Relaxed structures from a DFT study of these cases:
- Mo(CO)6 adsorbed on a full inhibitor layer of pivalic acid (bound by tBuCOOH → C5H9O2* + ½ H2; 3.9 per nm²) on bare TiN(100)
- the reaction [C5H9O2]* + Mo(CO)6 → [C5H9O2]Mo(CO)5* + CO at a full inhibitor layer of pivalic acid (bound by tBuCOOH → C5H9O2* + ½ H2; 3.9 per nm²) on bare TiN(100)
- the reaction Mo(CO)6 → Mo(CO)5* + CO* at a full inhibitor layer of pivalic acid (bound by tBuCOOH → C5H9O2* + ½ H2; 3.9 per nm²) on bare TiN(100)
- Mo(CO)6 adsorbed on a full inhibitor layer of pivalic acid (bound by tBuCOOH → C5H9O2* + ½ H2; 3.9 per nm²), less one molecule per cell, on bare TiN(100)
- the reaction Mo(CO)6 → Mo(CO)5* + CO* at a full inhibitor layer of pivalic acid (bound by tBuCOOH → C5H9O2* + ½ H2; 3.9 per nm²), less one molecule per cell, on bare TiN(100)
- the reaction [C5H9O2]* + Mo(CO)6 → [C5H9O2]Mo(CO)5* + CO at a full inhibitor layer of pivalic acid (bound by tBuCOOH → C5H9O2* + ½ H2; 3.9 per nm²), less one molecule per cell, on bare TiN(100)

They can include metastable forms and reference structures, such as a clean host or a free molecule. Learned potentials proposed many of the starting structures, and made any amorphous part.

A slab (C41H63MoN80O20Ti80), relaxed in r2SCAN+rVV10 with the first 80 atoms held:
285
Lattice="13.3585 0 0 0 13.3585 0 0 0 30" pbc="T T F"
N 0 0 6
N 6.679 0 6
Ti 4.676 0.668 6
Ti 11.355 0.668 6
N 2.672 1.336 6
N 9.351 1.336 6
Ti 0.668 2.004 6
Ti 7.347 2.004 6
N 5.343 2.672 6
N 12.023 2.672 6
Ti 3.34 3.34 6
Ti 10.019 3.34 6
N 1.336 4.008 6
N 8.015 4.008 6
Ti 6.011 4.676 6
Ti 12.691 4.676 6
N 4.008 5.343 6
N 10.687 5.343 6
Ti 2.004 6.011 6
Ti 8.683 6.011 6
N 0 6.679 6
N 6.679 6.679 6
Ti 4.676 7.347 6
Ti 11.355 7.347 6
N 2.672 8.015 6
N 9.351 8.015 6
Ti 0.668 8.683 6
Ti 7.347 8.683 6
N 5.343 9.351 6
N 12.023 9.351 6
Ti 3.34 10.019 6
Ti 10.019 10.019 6
N 1.336 10.687 6
N 8.015 10.687 6
Ti 6.011 11.355 6
Ti 12.691 11.355 6
N 4.008 12.023 6
N 10.687 12.023 6
Ti 2.004 12.691 6
Ti 8.683 12.691 6
Ti 0 0 8.112
Ti 6.679 0 8.112
N 4.676 0.668 8.112
N 11.355 0.668 8.112
Ti 2.672 1.336 8.112
Ti 9.351 1.336 8.112
N 0.668 2.004 8.112
N 7.347 2.004 8.112
Ti 5.343 2.672 8.112
Ti 12.023 2.672 8.112
N 3.34 3.34 8.112
N 10.019 3.34 8.112
Ti 1.336 4.008 8.112
Ti 8.015 4.008 8.112
N 6.011 4.676 8.112
N 12.691 4.676 8.112
Ti 4.008 5.343 8.112
Ti 10.687 5.343 8.112
N 2.004 6.011 8.112
N 8.683 6.011 8.112
Ti 0 6.679 8.112
Ti 6.679 6.679 8.112
N 4.676 7.347 8.112
N 11.355 7.347 8.112
Ti 2.672 8.015 8.112
Ti 9.351 8.015 8.112
N 0.668 8.683 8.112
N 7.347 8.683 8.112
Ti 5.343 9.351 8.112
Ti 12.023 9.351 8.112
N 3.34 10.019 8.112
N 10.019 10.019 8.112
Ti 1.336 10.687 8.112
Ti 8.015 10.687 8.112
N 6.011 11.355 8.112
N 12.691 11.355 8.112
Ti 4.008 12.023 8.112
Ti 10.687 12.023 8.112
N 2.004 12.691 8.112
N 8.683 12.691 8.112
N 13.355 0.004 10.236
Ti 4.685 0.686 10.237
Ti 11.332 0.651 10.218
N 9.343 1.339 10.25
Ti 0.694 2.025 10.228
N 12.018 2.673 10.235
Ti 3.333 3.322 10.226
Ti 9.993 3.355 10.226
Ti 6.03 4.649 10.239
Ti 12.678 4.694 10.224
N 4.01 5.338 10.234
Ti 1.979 5.999 10.223
Ti 8.678 5.999 10.229
N 6.685 6.674 10.248
Ti 11.376 7.347 10.244
Ti 4.698 7.353 10.204
N 2.67 8.009 10.219
N 9.363 8.02 10.244
Ti 0.647 8.687 10.225
Ti 7.346 8.691 10.205
N 5.341 9.356 10.242
Ti 3.328 10.016 10.218
Ti 10.044 10.045 10.241
N 8.027 10.685 10.239
Ti 12.693 11.335 10.236
Ti 6.025 11.35 10.217
N 4.01 12.026 10.238
Ti 2.002 12.696 10.222
Ti 8.677 12.689 10.217
N 2.676 1.331 10.252
Ti 7.344 1.999 10.253
N 5.345 2.669 10.276
N 1.33 4.011 10.262
N 8.011 4.002 10.273
N 10.682 5.35 10.272
N 13.357 6.682 10.251
N 12.021 9.35 10.279
N 1.336 10.688 10.253
N 10.69 12.024 10.268
N 6.678 13.357 10.276
Ti 0.016 0.004 12.219
Ti 12.026 2.668 12.211
Ti 4.016 5.326 12.216
Ti 2.677 8.023 12.214
Ti 9.378 8.035 12.229
Ti 3.988 12.018 12.222
N 8.682 12.68 12.249
N 4.686 0.63 12.32
N 11.381 0.691 12.282
Ti 9.326 1.345 12.344
N 10.027 3.323 12.314
N 3.32 3.37 12.302
N 12.66 4.661 12.315
N 2.031 6.012 12.284
N 8.673 6.05 12.305
Ti 6.694 6.698 12.331
N 4.652 7.33 12.257
N 0.688 8.658 12.293
N 7.376 8.695 12.266
Ti 5.349 9.373 12.329
N 3.341 10.018 12.337
Ti 8.023 10.667 12.341
N 5.985 11.335 12.3
N 12.692 11.387 12.332
Ti 2.652 1.359 12.365
N 0.656 2.009 12.367
N 7.338 1.994 12.393
Ti 5.341 2.642 12.404
Ti 1.324 4.029 12.388
Ti 8.01 4.014 12.408
N 6.003 4.675 12.356
Ti 10.66 5.339 12.405
Ti 13.349 6.665 12.36
N 11.355 7.352 12.378
Ti 12.062 9.368 12.427
N 10.036 10.023 12.384
Ti 1.347 10.68 12.37
Ti 10.682 12.04 12.389
N 2.002 12.69 12.357
Ti 6.687 13.305 12.411
H 2.569 7.245 14.213
O 9.471 1.077 14.328
O 7.888 10.85 14.314
O 2.91 1.487 14.371
O 4.927 2.472 14.444
O 8.263 4.324 14.438
O 0.184 6.388 14.363
O 6.417 7.026 14.353
O 5.397 9.012 14.363
O 1.174 10.458 14.387
O 1.149 4.369 14.48
O 10.277 5.301 14.482
O 12.494 9.538 14.517
O 10.64 12.531 14.47
O 6.898 12.847 14.509
H 5.055 5.304 14.682
C 5.456 7.786 14.668
H 3.111 8.891 14.775
C 10.288 0.307 14.906
H 12.782 0.459 14.891
H 12.331 2.168 14.894
C 3.946 1.885 14.982
C 9.155 5.013 15.01
H 3.294 5.332 14.966
C 0.605 5.386 15.008
C 2.996 7.839 15.032
C 0.162 10.048 15.042
C 7.424 11.806 15.001
C 4.264 5.669 15.342
H 8.313 7.517 15.389
C 12.387 1.265 15.51
C 4.311 7.205 15.495
H 10.344 2.959 15.748
H 2.23 7.773 15.799
H 5.058 13.045 15.838
H 9.976 7.446 16.007
H 13.071 12.382 16.024
H 3.302 12.875 15.959
C 11.002 0.922 16.105
H 6.674 5.568 16.1
C 8.943 7.154 16.203
H 1.438 12.101 16.197
H 13.107 1.457 16.302
H 12.187 3.92 16.266
H 4.42 5.158 16.291
H 11.911 6.574 16.287
H 8.864 9.875 16.329
C 8.822 5.628 16.383
H 9.699 11.413 16.353
C 4.181 13.328 16.418
C 4.021 1.498 16.454
C 10.31 2.206 16.532
C 0.368 5.414 16.525
H 13.346 7.522 16.541
H 6.542 9.685 16.482
C 7.546 11.592 16.514
H 6.134 1.981 16.607
C 0.213 10.351 16.554
C 0.459 11.863 16.608
H 1.873 1.378 16.662
H 11.413 10.384 16.662
H 5.425 11.033 16.685
H 8.165 0.289 16.835
H 9.263 2.028 16.773
H 0.398 3.281 16.753
C 7.416 5.23 16.813
C 12.845 6.609 16.843
H 2.335 9.934 16.775
C 8.867 10.865 16.781
H 7.338 4.145 16.896
C 13.056 4.099 16.891
C 4.605 7.652 16.941
H 2.389 4.773 17.018
H 4.545 8.737 17.017
C 6.412 10.656 16.953
C 5.201 2.18 17.132
H 5.056 3.261 17.148
H 8.618 7.645 17.125
H 11.367 12.361 17.104
C 2.721 1.822 17.183
H 10.808 5.183 17.179
C 12.253 9.993 17.23
C 11.096 0.023 17.337
H 2.562 2.896 17.258
C 1.658 5.51 17.335
H 2.112 6.494 17.265
H 5.601 7.336 17.256
H 12.111 8.918 17.303
C 1.399 9.718 17.289
C 7.503 12.906 17.281
H 6.507 13.33 17.298
H 10.804 2.592 17.422
H 1.301 8.643 17.425
H 4.28 12.942 17.436
C 9.776 5.2 17.501
H 3.882 7.215 17.627
H 0.408 12.215 17.641
H 7.206 5.67 17.794
H 10.141 0.01 17.861
H 12.738 4.121 17.937
H 9.51 4.216 17.883
H 12.634 6.652 17.915
H 9.022 10.765 17.858
H 11.847 0.431 18.018
H 6.453 10.53 18.039
H 2.761 1.412 18.196
H 5.287 1.828 18.164
H 12.228 10.41 18.24
H 9.69 5.916 18.323
H 1.451 10.165 18.286
H 7.816 12.736 18.314
H 1.425 5.329 18.388
O 4.367 5.041 19.031
O 8.135 2.2 19.092
C 7.471 2.779 19.817
C 5.09 4.579 19.784
O 8.254 6.303 20.881
C 7.569 5.4 21.014
Mo 6.328 3.771 21.205
O 4.392 1.231 21.283
C 5.084 2.139 21.28
C 7.518 2.985 22.684
C 5.238 4.726 22.661
O 8.17 2.551 23.515
O 4.644 5.252 23.481

A slab (C41H63MoN80O20Ti80), relaxed in r2SCAN+rVV10 with the first 80 atoms held:
285
Lattice="13.3585 0 0 0 13.3585 0 0 0 30" pbc="T T F"
N 0 0 6
N 6.679 0 6
Ti 4.676 0.668 6
Ti 11.355 0.668 6
N 2.672 1.336 6
N 9.351 1.336 6
Ti 0.668 2.004 6
Ti 7.347 2.004 6
N 5.343 2.672 6
N 12.023 2.672 6
Ti 3.34 3.34 6
Ti 10.019 3.34 6
N 1.336 4.008 6
N 8.015 4.008 6
Ti 6.011 4.676 6
Ti 12.691 4.676 6
N 4.008 5.343 6
N 10.687 5.343 6
Ti 2.004 6.011 6
Ti 8.683 6.011 6
N 0 6.679 6
N 6.679 6.679 6
Ti 4.676 7.347 6
Ti 11.355 7.347 6
N 2.672 8.015 6
N 9.351 8.015 6
Ti 0.668 8.683 6
Ti 7.347 8.683 6
N 5.343 9.351 6
N 12.023 9.351 6
Ti 3.34 10.019 6
Ti 10.019 10.019 6
N 1.336 10.687 6
N 8.015 10.687 6
Ti 6.011 11.355 6
Ti 12.691 11.355 6
N 4.008 12.023 6
N 10.687 12.023 6
Ti 2.004 12.691 6
Ti 8.683 12.691 6
Ti 0 0 8.112
Ti 6.679 0 8.112
N 4.676 0.668 8.112
N 11.355 0.668 8.112
Ti 2.672 1.336 8.112
Ti 9.351 1.336 8.112
N 0.668 2.004 8.112
N 7.347 2.004 8.112
Ti 5.343 2.672 8.112
Ti 12.023 2.672 8.112
N 3.34 3.34 8.112
N 10.019 3.34 8.112
Ti 1.336 4.008 8.112
Ti 8.015 4.008 8.112
N 6.011 4.676 8.112
N 12.691 4.676 8.112
Ti 4.008 5.343 8.112
Ti 10.687 5.343 8.112
N 2.004 6.011 8.112
N 8.683 6.011 8.112
Ti 0 6.679 8.112
Ti 6.679 6.679 8.112
N 4.676 7.347 8.112
N 11.355 7.347 8.112
Ti 2.672 8.015 8.112
Ti 9.351 8.015 8.112
N 0.668 8.683 8.112
N 7.347 8.683 8.112
Ti 5.343 9.351 8.112
Ti 12.023 9.351 8.112
N 3.34 10.019 8.112
N 10.019 10.019 8.112
Ti 1.336 10.687 8.112
Ti 8.015 10.687 8.112
N 6.011 11.355 8.112
N 12.691 11.355 8.112
Ti 4.008 12.023 8.112
Ti 10.687 12.023 8.112
N 2.004 12.691 8.112
N 8.683 12.691 8.112
N 13.355 0.004 10.236
Ti 4.685 0.686 10.236
Ti 11.331 0.65 10.217
N 9.343 1.338 10.249
Ti 0.694 2.025 10.227
N 12.018 2.673 10.235
Ti 3.333 3.321 10.226
Ti 9.994 3.355 10.225
Ti 6.03 4.649 10.238
Ti 12.678 4.694 10.223
N 4.01 5.338 10.233
Ti 1.979 5.998 10.222
Ti 8.678 5.999 10.228
N 6.685 6.674 10.247
Ti 11.376 7.347 10.243
Ti 4.698 7.354 10.203
N 2.67 8.009 10.219
N 9.362 8.02 10.244
Ti 0.647 8.687 10.224
Ti 7.346 8.691 10.205
N 5.341 9.356 10.243
Ti 3.329 10.016 10.218
Ti 10.043 10.045 10.241
N 8.026 10.685 10.24
Ti 12.693 11.335 10.236
Ti 6.025 11.35 10.217
N 4.011 12.026 10.238
Ti 2.002 12.696 10.222
Ti 8.677 12.689 10.217
N 2.676 1.331 10.252
Ti 7.344 1.998 10.253
N 5.345 2.669 10.275
N 1.33 4.011 10.262
N 8.011 4.002 10.272
N 10.682 5.349 10.271
N 13.357 6.682 10.25
N 12.021 9.35 10.278
N 1.336 10.688 10.253
N 10.69 12.024 10.268
N 6.678 13.357 10.276
Ti 0.016 0.004 12.219
Ti 12.026 2.668 12.21
Ti 4.015 5.327 12.215
Ti 2.677 8.021 12.214
Ti 9.378 8.034 12.228
Ti 3.989 12.019 12.222
N 4.686 0.63 12.321
N 11.381 0.69 12.284
Ti 9.326 1.345 12.344
N 10.028 3.323 12.312
N 3.321 3.37 12.302
N 12.66 4.661 12.315
N 2.032 6.013 12.285
N 8.673 6.05 12.304
Ti 6.695 6.699 12.33
N 4.651 7.331 12.256
N 0.688 8.658 12.293
N 7.376 8.695 12.268
Ti 5.348 9.373 12.33
N 3.342 10.018 12.338
Ti 8.024 10.666 12.342
N 5.985 11.335 12.301
N 12.692 11.387 12.333
N 8.683 12.68 12.25
Ti 2.653 1.358 12.366
N 0.656 2.01 12.368
N 7.339 1.994 12.392
Ti 5.341 2.642 12.404
Ti 1.324 4.03 12.388
Ti 8.01 4.013 12.406
N 6.003 4.675 12.355
Ti 10.662 5.338 12.403
Ti 13.349 6.667 12.359
N 11.355 7.353 12.377
Ti 12.061 9.368 12.426
N 10.036 10.024 12.384
Ti 1.347 10.68 12.37
Ti 10.682 12.042 12.391
N 2.003 12.691 12.357
Ti 6.687 13.305 12.412
H 2.569 7.246 14.216
O 9.471 1.082 14.33
O 7.886 10.851 14.316
O 2.914 1.488 14.372
O 4.929 2.476 14.445
O 8.269 4.321 14.432
O 0.183 6.39 14.362
O 6.412 7.02 14.353
O 5.396 9.008 14.366
O 1.174 10.455 14.387
O 1.145 4.371 14.48
O 10.282 5.3 14.477
O 12.493 9.538 14.516
O 10.636 12.533 14.473
O 6.896 12.848 14.509
H 5.017 5.306 14.644
C 5.453 7.783 14.671
H 3.112 8.891 14.779
C 10.284 0.308 14.91
H 12.776 0.466 14.897
H 12.317 2.173 14.902
C 3.949 1.89 14.984
C 9.159 5.012 15.003
H 3.272 5.329 15.014
C 0.601 5.388 15.007
C 2.995 7.839 15.036
C 0.161 10.047 15.041
C 7.422 11.807 15.002
C 4.257 5.668 15.343
H 8.311 7.516 15.379
C 12.378 1.27 15.517
C 4.309 7.202 15.499
H 10.326 2.956 15.766
H 2.228 7.773 15.802
H 5.057 13.053 15.843
H 9.972 7.449 16.001
H 13.07 12.382 16.016
H 3.302 12.883 15.967
C 10.995 0.92 16.112
H 6.679 5.554 16.075
C 8.939 7.154 16.194
H 1.437 12.101 16.194
H 13.098 1.463 16.309
H 12.184 3.918 16.263
H 4.466 5.152 16.28
H 11.905 6.579 16.28
H 8.856 9.875 16.332
C 8.822 5.628 16.374
H 9.695 11.411 16.362
C 4.181 13.337 16.424
C 4.022 1.507 16.457
C 10.301 2.2 16.548
C 0.361 5.417 16.524
H 13.34 7.525 16.54
H 6.534 9.688 16.487
C 7.541 11.594 16.516
H 6.134 1.994 16.614
C 0.211 10.353 16.553
C 0.457 11.865 16.604
H 1.872 1.387 16.658
H 11.411 10.383 16.658
H 5.418 11.039 16.682
H 8.164 0.29 16.833
H 9.256 2.019 16.799
H 0.397 3.286 16.755
C 7.416 5.224 16.797
C 12.837 6.612 16.84
H 2.334 9.938 16.777
C 8.859 10.864 16.785
H 7.343 4.139 16.886
C 13.052 4.102 16.89
C 4.605 7.641 16.948
H 2.385 4.784 17.026
H 4.533 8.725 17.035
C 6.404 10.662 16.954
C 5.199 2.19 17.138
H 8.61 7.643 17.116
H 11.367 12.356 17.1
C 2.718 1.832 17.181
H 5.053 3.271 17.155
H 10.808 5.173 17.159
C 12.251 9.995 17.228
C 11.093 0.015 17.339
H 2.56 2.906 17.253
C 1.648 5.517 17.339
H 2.098 6.504 17.271
H 5.606 7.334 17.254
H 12.111 8.92 17.305
C 1.397 9.721 17.29
C 7.501 12.909 17.281
H 6.506 13.336 17.297
H 10.802 2.587 17.434
H 1.3 8.646 17.426
H 4.283 12.952 17.442
C 9.779 5.203 17.49
H 3.891 7.188 17.634
H 0.403 12.22 17.635
H 7.194 5.669 17.773
H 12.731 4.124 17.936
H 9.509 4.225 17.883
H 12.622 6.655 17.911
H 9.011 10.761 17.863
H 10.139 13.355 17.865
H 11.844 0.422 18.021
H 6.442 10.539 18.04
H 2.755 1.426 18.196
H 5.287 1.839 18.171
H 12.224 10.415 18.236
H 9.708 5.928 18.305
H 1.447 10.169 18.287
H 7.813 12.742 18.314
H 1.411 5.333 18.39
O 4.26 4.949 19.094
O 8.074 2.31 19.151
C 5.073 4.66 19.843
C 7.513 3.001 19.865
O 8.137 6.787 20.373
C 7.57 5.843 20.674
Mo 6.507 4.171 21.224
C 5.408 2.52 21.755
O 4.79 1.603 22.034
C 7.935 3.71 22.629
C 5.506 5.282 22.631
O 8.73 3.458 23.407
O 4.948 5.893 23.417

A slab (C36H54MoN80O18Ti80), relaxed in r2SCAN+rVV10 with the first 80 atoms held:
269
Lattice="13.3585 0 0 0 13.3585 0 0 0 30" pbc="T T F"
N 0 0 6
N 6.679 0 6
Ti 4.676 0.668 6
Ti 11.355 0.668 6
N 2.672 1.336 6
N 9.351 1.336 6
Ti 0.668 2.004 6
Ti 7.347 2.004 6
N 5.343 2.672 6
N 12.023 2.672 6
Ti 3.34 3.34 6
Ti 10.019 3.34 6
N 1.336 4.008 6
N 8.015 4.008 6
Ti 6.011 4.676 6
Ti 12.691 4.676 6
N 4.008 5.343 6
N 10.687 5.343 6
Ti 2.004 6.011 6
Ti 8.683 6.011 6
N 0 6.679 6
N 6.679 6.679 6
Ti 4.676 7.347 6
Ti 11.355 7.347 6
N 2.672 8.015 6
N 9.351 8.015 6
Ti 0.668 8.683 6
Ti 7.347 8.683 6
N 5.343 9.351 6
N 12.023 9.351 6
Ti 3.34 10.019 6
Ti 10.019 10.019 6
N 1.336 10.687 6
N 8.015 10.687 6
Ti 6.011 11.355 6
Ti 12.691 11.355 6
N 4.008 12.023 6
N 10.687 12.023 6
Ti 2.004 12.691 6
Ti 8.683 12.691 6
Ti 0 0 8.112
Ti 6.679 0 8.112
N 4.676 0.668 8.112
N 11.355 0.668 8.112
Ti 2.672 1.336 8.112
Ti 9.351 1.336 8.112
N 0.668 2.004 8.112
N 7.347 2.004 8.112
Ti 5.343 2.672 8.112
Ti 12.023 2.672 8.112
N 3.34 3.34 8.112
N 10.019 3.34 8.112
Ti 1.336 4.008 8.112
Ti 8.015 4.008 8.112
N 6.011 4.676 8.112
N 12.691 4.676 8.112
Ti 4.008 5.343 8.112
Ti 10.687 5.343 8.112
N 2.004 6.011 8.112
N 8.683 6.011 8.112
Ti 0 6.679 8.112
Ti 6.679 6.679 8.112
N 4.676 7.347 8.112
N 11.355 7.347 8.112
Ti 2.672 8.015 8.112
Ti 9.351 8.015 8.112
N 0.668 8.683 8.112
N 7.347 8.683 8.112
Ti 5.343 9.351 8.112
Ti 12.023 9.351 8.112
N 3.34 10.019 8.112
N 10.019 10.019 8.112
Ti 1.336 10.687 8.112
Ti 8.015 10.687 8.112
N 6.011 11.355 8.112
N 12.691 11.355 8.112
Ti 4.008 12.023 8.112
Ti 10.687 12.023 8.112
N 2.004 12.691 8.112
N 8.683 12.691 8.112
N -0.001 0.001 10.229
Ti 4.688 0.678 10.238
Ti 11.335 0.662 10.216
Ti 0.693 2.005 10.219
N 12.021 2.67 10.229
Ti 3.358 3.313 10.212
Ti 9.998 3.349 10.227
N 1.336 4.01 10.233
Ti 6.029 4.661 10.245
Ti 12.663 4.682 10.219
N 4.014 5.339 10.236
Ti 2 6.01 10.222
Ti 8.674 5.996 10.234
N 13.357 6.685 10.238
Ti 11.356 7.35 10.223
Ti 4.703 7.355 10.204
N 2.669 8.013 10.233
N 9.349 8.02 10.243
Ti 0.649 8.709 10.215
Ti 7.336 8.689 10.22
Ti 3.334 10.014 10.228
Ti 10.029 10.045 10.232
Ti 6.022 11.345 10.228
Ti 12.693 11.341 10.217
N 4.012 12.021 10.245
Ti 2.007 12.686 10.23
Ti 8.672 12.694 10.221
N 6.678 -0.001 10.276
N 2.68 1.326 10.25
N 9.344 1.339 10.265
Ti 7.348 2.003 10.26
N 5.353 2.669 10.273
N 8.012 4.002 10.277
N 10.679 5.348 10.255
N 6.684 6.675 10.261
N 5.339 9.353 10.254
N 12.014 9.352 10.253
N 1.338 10.69 10.263
N 8.02 10.686 10.25
N 10.687 12.028 10.258
Ti 0.023 0.003 12.212
Ti 12.037 2.683 12.222
Ti 1.334 4.017 12.217
Ti 4.001 5.342 12.219
Ti 13.351 6.674 12.228
Ti 2.663 8.013 12.212
Ti 9.362 8.029 12.227
Ti 3.987 12.007 12.234
N 4.686 0.632 12.323
N 11.398 0.692 12.26
N 0.674 2.012 12.349
N 10.039 3.324 12.294
N 3.322 3.37 12.29
N 8.673 6.049 12.315
N 4.643 7.329 12.272
N 0.677 8.656 12.308
N 7.368 8.692 12.306
N 5.98 11.33 12.308
N 12.686 11.384 12.287
N 8.689 12.693 12.262
Ti 2.672 1.345 12.361
Ti 9.345 1.338 12.372
N 7.352 1.995 12.404
Ti 5.343 2.66 12.398
Ti 8.026 4.017 12.408
N 6.002 4.677 12.371
N 12.697 4.677 12.374
Ti 10.691 5.346 12.37
N 2.001 6.012 12.384
Ti 6.68 6.69 12.37
N 11.357 7.351 12.355
Ti 5.348 9.343 12.359
Ti 12.024 9.365 12.369
N 3.326 10.007 12.362
N 10.023 10.026 12.367
Ti 1.317 10.676 12.388
Ti 8.017 10.679 12.36
Ti 10.688 12.028 12.361
N 2.002 12.687 12.375
Ti 6.684 13.328 12.41
O 9.723 1.115 14.408
O 2.923 1.539 14.375
H 12.78 2.266 14.436
O 4.932 2.542 14.441
O 8.396 4.242 14.436
O 10.407 5.237 14.396
O 6.366 6.941 14.42
O 5.347 8.937 14.394
O 12.304 9.509 14.39
O 7.89 10.937 14.351
O 10.766 12.495 14.399
O 0.966 10.485 14.451
O 6.871 12.93 14.468
H 0.134 0.054 14.802
C 10.65 0.337 14.78
H 3.266 6.319 14.887
C 5.568 7.801 14.899
C 3.923 2.022 14.99
H 11.22 2.926 15.047
C 9.364 4.827 14.994
C 13.324 9.94 15.003
C 7.435 11.926 14.995
C 12.09 2.319 15.291
H 4.666 5.325 15.379
H 3.137 8.763 15.62
C 11.705 0.905 15.739
C 3.976 6.112 15.698
C 12.946 0.024 15.754
H 8.154 6.964 15.934
H 12.691 12.345 15.948
H 1.143 7.828 16.019
H 12.654 2.829 16.075
H 9.899 7.205 16.127
C 4.736 7.383 16.115
H 12.753 7.589 16.166
H 4.69 13.246 16.232
H 9.735 11.592 16.391
H 2.936 13.282 16.409
H 0.286 0.371 16.518
C 3.876 1.883 16.508
H 1.716 2.114 16.478
C 9.266 5.159 16.482
H 3.394 5.744 16.547
C 9.025 6.682 16.524
C 3.749 8.478 16.479
C 0.005 9.647 16.504
H 8.854 10.08 16.485
C 7.577 11.836 16.514
H 7.199 4.512 16.565
C 0.252 8.13 16.572
H 11.208 9.412 16.637
H 6.454 9.99 16.573
H 8.264 0.53 16.651
H 6.008 2.257 16.703
H 11.41 5.368 16.715
H 2.058 10.355 16.7
C 3.868 0.367 16.764
O 0.634 5.088 16.818
H 4.26 9.376 16.825
H 5.44 11.42 16.769
H 2.603 3.58 16.919
C 8.877 11.106 16.852
C 2.577 2.496 17.027
C 6.406 10.982 17.02
H 6.57 0.316 17.055
C 11.085 0.959 17.143
H 8.345 3.307 17.115
H 4.998 3.648 17.06
C 8.125 4.377 17.12
H 6.313 6.253 17.094
C 7.553 13.223 17.143
H 10.194 1.589 17.151
C 5.071 2.563 17.163
C 10.577 4.868 17.209
C 12.013 9.922 17.164
C 1.107 10.423 17.222
H 11.783 10.987 17.186
H 10.787 3.799 17.254
C 5.625 7.063 17.317
H 3.092 8.132 17.278
H 0.848 11.479 17.303
H 10.801 13.323 17.492
H 8.871 7.002 17.558
H 0.387 7.84 17.617
H 6.203 7.935 17.63
H 3.978 0.163 17.832
H 11.81 1.375 17.846
H 9.016 11.087 17.936
C 0.674 5.212 17.953
H 2.454 2.257 18.087
H 6.467 10.885 18.108
H 5.1 2.326 18.23
H 7.978 4.695 18.155
H 10.498 5.238 18.234
H 4.994 6.76 18.158
H 12.036 9.565 18.197
H 1.233 10.031 18.234
H 7.805 13.155 18.204
O 11.475 7.302 19.845
C 12.382 6.609 19.887
C 1.874 7.075 19.914
O 2.54 8.002 19.895
Mo 0.686 5.404 19.998
C 12.866 3.722 20.099
O 12.214 2.788 20.155
C 2.394 4.273 20.155
O 3.36 3.675 20.276
C 0.628 5.556 22.047
O 0.588 5.633 23.185
